Calculated properties

intermetallic YAu2 (I4/mmm, #139)
functional: RPBE + Boltzmann transport
remark: the same calculation in r2SCAN missed its lab check
electron mean free path at 295 K, as ρλ over the phonon-limited resistivity (along a): 13.3 nm
electron mean free path at 295 K, as ρλ over the phonon-limited resistivity (along c): 14.5 nm
current-weighted electron mean free path at 295 K (along a): 14.4 nm
current-weighted electron mean free path at 295 K (along c): 15.2 nm

calcium rhodium germanide (CaRh2Ge2) (I4/mmm, #139)
functional: PBEsol + Boltzmann transport
remark: the same calculation in r2SCAN missed its lab check
electron mean free path at 295 K, as ρλ over the phonon-limited resistivity (along a): 12.4 nm
electron mean free path at 295 K, as ρλ over the phonon-limited resistivity (along c): 15.4 nm
current-weighted electron mean free path at 295 K (along a): 13.5 nm
current-weighted electron mean free path at 295 K (along c): 15.8 nm

delta-Al3Pd2
functional: r²SCAN + SOC + Boltzmann transport
remark: the same calculation in r2SCAN missed its lab check
electron mean free path at 295 K, as ρλ over the phonon-limited resistivity (along a): 23.0 nm
electron mean free path at 295 K, as ρλ over the phonon-limited resistivity (along c): 25.0 nm
current-weighted electron mean free path at 295 K (along a): 24.7 nm
current-weighted electron mean free path at 295 K (along c): 27.4 nm

intermetallic CaZn5 (P6/mmm, #191)
functional: r²SCAN + Boltzmann transport
remark: this method missed its lab check
electron mean free path at 295 K, as ρλ over the phonon-limited resistivity (along a): 8.82 nm
electron mean free path at 295 K, as ρλ over the phonon-limited resistivity (along c): 12.0 nm
current-weighted electron mean free path at 295 K (along a): 9.63 nm
current-weighted electron mean free path at 295 K (along c): 13.5 nm

intermetallic Pt7Cu (Fm-3m, #225)
functional: RPBE + Boltzmann transport
remark: the same calculation in r2SCAN missed its lab check
electron mean free path at 295 K, as ρλ over the phonon-limited resistivity: 4.96 nm
current-weighted electron mean free path at 295 K: 6.26 nm

Li2PtGa (F-43m)
functional: PBEsol + Boltzmann transport
remark: the same calculation in r2SCAN missed its lab check
electron mean free path at 295 K, as ρλ over the phonon-limited resistivity: 10.3 nm
current-weighted electron mean free path at 295 K: 11.1 nm

SrNi3Ge2 (P63/mmc)
functional: r²SCAN + SOC + Boltzmann transport
remark: the same calculation in r2SCAN missed its lab check
electron mean free path at 295 K, as ρλ over the phonon-limited resistivity (along a): 10.7 nm
electron mean free path at 295 K, as ρλ over the phonon-limited resistivity (along c): 5.95 nm
current-weighted electron mean free path at 295 K (along a): 11.1 nm
current-weighted electron mean free path at 295 K (along c): 8.24 nm

intermetallic Li2AgSn (F-43m, #216)
functional: RPBE + Boltzmann transport
remark: the same calculation in r2SCAN missed its lab check
electron mean free path at 295 K, as ρλ over the phonon-limited resistivity: 11.7 nm
current-weighted electron mean free path at 295 K: 12.3 nm

L12 Pd3Sc (Pm-3m, #221)
functional: RPBE + Boltzmann transport
remark: the same calculation in r2SCAN missed its lab check
electron mean free path at 295 K, as ρλ over the phonon-limited resistivity: 9.89 nm
current-weighted electron mean free path at 295 K: 14.5 nm

B2 RhZn
functional: r²SCAN + Boltzmann transport
remark: this method missed its lab check
electron mean free path at 295 K, as ρλ over the phonon-limited resistivity: 16.5 nm
current-weighted electron mean free path at 295 K: 18.2 nm

intermetallic Os2Al3 (I4/mmm, #139)
functional: RPBE + Boltzmann transport
remark: the same calculation in r2SCAN missed its lab check
electron mean free path at 295 K, as ρλ over the phonon-limited resistivity (along a): 10.6 nm
electron mean free path at 295 K, as ρλ over the phonon-limited resistivity (along c): 8.32 nm
current-weighted electron mean free path at 295 K (along a): 12.5 nm
current-weighted electron mean free path at 295 K (along c): 8.32 nm

platinum silver silicide (Pt5AgSi) (P4/mmm, #123)
functional: r²SCAN + SOC + Boltzmann transport
remark: the same calculation in r2SCAN missed its lab check
electron mean free path at 295 K, as ρλ over the phonon-limited resistivity (along a): 6.96 nm
electron mean free path at 295 K, as ρλ over the phonon-limited resistivity (along c): 5.55 nm
current-weighted electron mean free path at 295 K (along a): 8.64 nm
current-weighted electron mean free path at 295 K (along c): 6.94 nm

ruthenium silicide (Ru2Si) (Pnma, #62)
functional: r²SCAN + SOC + Boltzmann transport
remark: the same calculation in r2SCAN missed its lab check; the mean free path is too short for Boltzmann transport to be reliable
electron mean free path at 295 K, as ρλ over the phonon-limited resistivity (along a): 2.67 nm
electron mean free path at 295 K, as ρλ over the phonon-limited resistivity (along b): 3.46 nm
electron mean free path at 295 K, as ρλ over the phonon-limited resistivity (along c): 2.98 nm
current-weighted electron mean free path at 295 K (along a): 3.11 nm
current-weighted electron mean free path at 295 K (along b): 4.07 nm
current-weighted electron mean free path at 295 K (along c): 3.42 nm

MgAl2 (I41/amd)
functional: r²SCAN + Boltzmann transport
remark: this method missed its lab check
electron mean free path at 295 K, as ρλ over the phonon-limited resistivity (along a): 13.6 nm
electron mean free path at 295 K, as ρλ over the phonon-limited resistivity (along c): 12.9 nm
current-weighted electron mean free path at 295 K (along a): 14.3 nm
current-weighted electron mean free path at 295 K (along c): 13.9 nm

AlCV2 MAX phase
functional: r²SCAN + Boltzmann transport
remark: this method missed its lab check
electron mean free path at 295 K, as ρλ over the phonon-limited resistivity (along a): 6.36 nm
electron mean free path at 295 K, as ρλ over the phonon-limited resistivity (along c): 5.12 nm
current-weighted electron mean free path at 295 K (along a): 7.53 nm
current-weighted electron mean free path at 295 K (along c): 5.85 nm

strontium copper silicide (SrCu2Si2) (I4/mmm, #139)
functional: r²SCAN + SOC + Boltzmann transport
remark: the same calculation in r2SCAN missed its lab check
electron mean free path at 295 K, as ρλ over the phonon-limited resistivity (along a): 12.0 nm
electron mean free path at 295 K, as ρλ over the phonon-limited resistivity (along c): 13.5 nm
current-weighted electron mean free path at 295 K (along a): 12.5 nm
current-weighted electron mean free path at 295 K (along c): 13.8 nm

lithium carbide (LiC6) (P6/mmm, #191)
functional: PBEsol + Boltzmann transport
remark: the same calculation in r2SCAN missed its lab check
electron mean free path at 295 K, as ρλ over the phonon-limited resistivity (along a): 38.4 nm
electron mean free path at 295 K, as ρλ over the phonon-limited resistivity (along c): 20.4 nm
current-weighted electron mean free path at 295 K (along a): 41.3 nm
current-weighted electron mean free path at 295 K (along c): 30.6 nm

lithium silver germanide (LiAg2Ge) (Fm-3m, #225)
functional: r²SCAN + SOC + Boltzmann transport
remark: the same calculation in r2SCAN missed its lab check; the phonons aren't converged
electron mean free path at 295 K, as ρλ over the phonon-limited resistivity: 8.66 nm
current-weighted electron mean free path at 295 K: 9.09 nm

intermetallic Au3Cd (Pm-3m, #221)
functional: RPBE + Boltzmann transport
remark: the same calculation in r2SCAN missed its lab check
electron mean free path at 295 K, as ρλ over the phonon-limited resistivity: 12.6 nm
current-weighted electron mean free path at 295 K: 13.0 nm

Pt2CuIn (P4/mmm)
functional: RPBE + Boltzmann transport
remark: the same calculation in r2SCAN missed its lab check
electron mean free path at 295 K, as ρλ over the phonon-limited resistivity (along a): 17.4 nm
electron mean free path at 295 K, as ρλ over the phonon-limited resistivity (along c): 18.9 nm
current-weighted electron mean free path at 295 K (along a): 18.5 nm
current-weighted electron mean free path at 295 K (along c): 20.1 nm

D022 Al3Ta (I4/mmm, #139), D0_22 structure
functional: PBEsol + Boltzmann transport
remark: the same calculation in r2SCAN missed its lab check
electron mean free path at 295 K, as ρλ over the phonon-limited resistivity (along a): 25.9 nm
electron mean free path at 295 K, as ρλ over the phonon-limited resistivity (along c): 18.7 nm
current-weighted electron mean free path at 295 K (along a): 33.6 nm
current-weighted electron mean free path at 295 K (along c): 26.3 nm

Au3In (Pmmn), with the a axis shorter than b
functional: PBEsol + Boltzmann transport
remark: the same calculation in r2SCAN missed its lab check
electron mean free path at 295 K, as ρλ over the phonon-limited resistivity (along a): 11.2 nm
electron mean free path at 295 K, as ρλ over the phonon-limited resistivity (along b): 9.09 nm
electron mean free path at 295 K, as ρλ over the phonon-limited resistivity (along c): 10.3 nm
current-weighted electron mean free path at 295 K (along a): 11.8 nm
current-weighted electron mean free path at 295 K (along b): 9.91 nm
current-weighted electron mean free path at 295 K (along c): 11.0 nm

C15 Cu2Mg
functional: PBEsol + Boltzmann transport
remark: the same calculation in r2SCAN missed its lab check
electron mean free path at 295 K, as ρλ over the phonon-limited resistivity: 18.3 nm
current-weighted electron mean free path at 295 K: 20.2 nm

intermetallic Ta3Be2 (P4/mbm, #127)
functional: PBEsol + Boltzmann transport
remark: the same calculation in r2SCAN missed its lab check; the phonons aren't converged; the mean free path is too short for Boltzmann transport to be reliable
electron mean free path at 295 K, as ρλ over the phonon-limited resistivity (along a): 2.73 nm
electron mean free path at 295 K, as ρλ over the phonon-limited resistivity (along c): 3.05 nm
current-weighted electron mean free path at 295 K (along a): 3.12 nm
current-weighted electron mean free path at 295 K (along c): 3.44 nm